{"formula": "tetragonal Cu1 O6 Ru2", "sg": "P42/mnm, No. 136", "case": "(100)-oriented surface, slab thickness = 6.7 Å", "xc": "r2SCAN", "average nearest-neighbor distance [Å]": 1.853, "slab thickness d between the centres of the outermost atoms [Å]": 6.804, "separation of the closest pair of atoms [Å]": 1.739}
{"formula": "orthorhombic As1 Cu2 S1 Se2", "sg": "Cmc21, No. 36", "case": "(010)-oriented surface, slab thickness = 11.0 Å", "xc": "HSE06", "electron work function [eV]": 5.91}
{"formula": "tetragonal As4 Cd1 In2 Sn1", "sg": "I-42m, No. 121", "case": "Bi_Sn, 1 out of 4", "xc": "LDA", "calculated electronic gap between occupied and empty levels [eV]": 0.000}
{"formula": "Y2Ir4GaGe3", "sg": "P-4m2", "case": "neutral Ir vacancy (site 3 of 3), 30-atom cell", "xc": "r2SCAN", "mean density of states in a window of roughly ±0.4 eV centred on E_F [states/eV per atom]": 0.443}
{"formula": "CaPtSb", "sg": "Pnma", "case": "Bi substituting for Sb, 1 in 8", "xc": "vdW-DF", "remark": "doubtful: it includes the strain energy of another functional's geometry", "substitutional energy [eV]": 0.58}
{"formula": "monoclinic ordered W0.5Mo0.5STe", "sg": "P2/m, No. 10", "xc": "HSE06+D3", "lattice constant a [Å]": 5.736, "unit cell dimension b [Å]": 3.310, "lattice parameter c [Å]": 13.34, "theoretical density [g/cc]": 7.854, "average nearest-neighbor distance [Å]": 2.494, "lattice angle β of the conventional cell [°]": 90.04}
{"formula": "cubic Ni", "sg": "Fm-3m, No. 225", "case": "Pb_Ni, 1 out of 27", "xc": "PBEsol+DMFT", "maximum long-time d-shell magnetic moment in the paramagnetic phase [μB]": 0.333, "max. instantaneous d moment [μB]": 1.045}
{"formula": "trigonal ordered Hg0.5Zn0.5Se0.25Te0.75", "sg": "P3m1, No. 156", "case": "neutral Va_Zn (site 2 of 2), 32-atom supercell, referenced to the pure elements", "xc": "HSE06", "remark": "doubtful: it includes the strain energy of another functional's geometry", "E_form [eV]": 3.02}
{"formula": "Y5Au4Al", "sg": "P4/mmm", "case": "(110) surface, 7.5 Å film", "xc": "PBEsol", "remark": "doubtful", "mean density of states in a window of roughly ±0.2 eV centred on E_F [states/eV per atom]": 0.787}
{"formula": "trigonal O6 Po1 Pt1 Sr1", "sg": "P312, No. 149", "case": "(11-20)-oriented surface, slab thickness = 10.8 Å", "xc": "optB86b-vdW", "remark": "doubtful: it includes the strain energy of another functional's geometry", "E_surf [J/m2]": 1.44}
{"formula": "monoclinic Ag4 Cu1", "sg": "C2/m, No. 12", "xc": "HSE06", "remark": "doubtful: it includes the strain energy of another functional's geometry", "E_form [eV/atom]": 0.04}
{"formula": "Se6 V1 Zr2", "case": "neutral vanadium on the zirconium site in a sheet, 36-atom supercell, referenced to the pure elements", "xc": "PBEsol", "E_form [eV]": 1.92}
{"formula": "tetragonal C1 Sc4 Se3", "sg": "I4/mmm, No. 139", "xc": "r2SCAN+rVV10", "mean density of states in a window of roughly ±0.4 eV centred on E_F [states/eV per atom]": 0.401}
{"formula": "monoclinic H2 Li1 N1", "sg": "C2/c, No. 15", "xc": "HSE06+D3", "electron effective mass m* [m₀]": 0.56}
{"formula": "monoclinic Pb1 S2 Sn1", "sg": "P21/c, No. 14", "case": "isolated sheet, 1-layer slab", "xc": "LDA", "electron affinity (EA) [eV]": 3.27}
{"formula": "In7N3P3As", "sg": "Cm", "case": "C substituting for P (site 1 of 3), 1 in 6", "xc": "PET-OMAD-S (machine-learned potential)", "substitutional energy [eV]": 2.87}
{"formula": "Mo4S5Te3", "sg": "Pm", "case": "neutral S interstitial, 24-atom cell, from the pure elements", "xc": "rVV10", "E_form [eV]": 0.75}
{"formula": "tetragonal Mg1 Ni1 Pt2", "sg": "I4/mmm, No. 139", "case": "(100)-oriented surface, slab thickness = 7.8 Å", "xc": "r2SCAN", "mean density of states in a window of roughly ±0.2 eV centred on E_F [states/eV per atom]": 0.595, "max. atomic spin moment m_s [μB]": 1.119}
{"formula": "orthorhombic Mg3 S1 Se2", "sg": "Immm, No. 71", "case": "(010)-oriented surface, slab thickness = 10.7 Å", "xc": "BEEF-vdW", "electron affinity (EA) [eV]": 3.27}
{"formula": "TaWAu", "case": "(100) film, about 8 Å thick, with Ag for the outermost Au", "xc": "HSE06", "mean density of states in a window of roughly ±0.2 eV centred on E_F [states/eV per atom]": 0.517}
{"formula": "kotulskite (PdTe)", "case": "(10-10)-oriented surface, slab thickness = 10.8 Å", "xc": "r2SCAN", "electron work function [eV]": 4.90}
{"formula": "orthorhombic Sb2 Se4 Sr1", "sg": "Fdd2, No. 43", "case": "neutral Sb_Sr, 28-atom simulation cell", "xc": "PBEsol", "calculated largest eigenvalue gap in the neighborhood of the Fermi level [eV]": 0.604, "calculated electronic gap between occupied and empty levels [eV]": 0.000}
{"formula": "monoclinic Hf1 La2 O5", "sg": "C2/c, No. 15", "xc": "CAM-B3LYP", "calculated largest eigenvalue gap in the neighborhood of the Fermi level [eV]": 7.980, "calculated electronic gap between occupied and empty levels [eV]": 7.980}
{"formula": "Ba5ZnIn2", "sg": "Pbam", "xc": "HSE06", "mean density of states in a window of roughly ±0.4 eV centred on E_F [states/eV per atom]": 0.725}
{"formula": "baddeleyite-type TaNO", "case": "Pt_Ta, 1 out of 8", "xc": "PBEsol", "total spin moment per cell [μB]": 1, "max. atomic spin moment m_s [μB]": 0.417}
{"formula": "Ti6ZnBi", "sg": "Pm-3", "case": "In substituting for Bi, 1 in 4", "xc": "AM05", "mean density of states in a window of roughly ±0.4 eV centred on E_F [states/eV per atom]": 1.404}
{"formula": "monoclinic Br4 I2 Rb2 Ti1", "sg": "C2/m, No. 12", "case": "(001)-oriented surface, slab thickness = 12.4 Å", "xc": "SCAN+rVV10", "remark": "doubtful: it includes the strain energy of another functional's geometry", "E_surf [J/m2]": 0.12}
{"formula": "Fr1 Lu1 S2", "case": "(11-20)-oriented film, ca. 8 Å thick, in the ordered crystal's own setting, outermost Fr sites occupied by Cs", "xc": "HISS", "electron affinity (EA) [eV]": 1.43}
{"formula": "triclinic Ag1 Cl5 F1 Fr1 Sn1", "sg": "P1, No. 1", "xc": "PBEsol", "E_form [eV/atom]": -1.34}
{"formula": "orthorhombic Cu1 Ir2 Si3 Sr2", "sg": "Amm2, No. 38", "xc": "r2SCAN", "mean atomic volume [Å³/atom]": 18.9}
{"formula": "tetrataenite (FeNi)", "case": "(110)-oriented surface, slab thickness = 3.5 Å", "xc": "SevenNet-0 (machine-learned potential)", "E_surf [J/m2]": 1.82}
{"formula": "trigonal Al1 F6 Mn1 Tl1", "sg": "P312, No. 149", "case": "neutral Al_i, 27-atom simulation cell", "xc": "vdW-DF2", "total spin moment per cell [μB]": 14, "max. atomic spin moment m_s [μB]": 4.402}